At the optB88-vdW level, C2CdCoS6 [R-3, No. 148] shows a density of states within about 0.2 eV of the Fermi energy of 0.416 states/eV per atom, a spin polarisation near the Fermi level of 86.91 % and a largest on-site spin moment of 0.644 μB. At the SCAN level, BaGePPd2 [P4mm, No. 99] shows an enthalpy of formation of -0.77 eV/atom. According to DFT-PBEsol, zincite (OZn) (biaxial ε∥ = +3%, (0001) plane) has a strain energy of 12.39 meV atom⁻¹ and a mean biaxial stress (tension positive) of 6.005 GPa. At the PBEsol+D3 level, Se [P3_121, No. 152] shows a directionally averaged hole effective mass (harmonic mean) of 0.217 mₑ. In the lab, it shows a hole mass of 1.4 m_e (trigonal, density-of-states).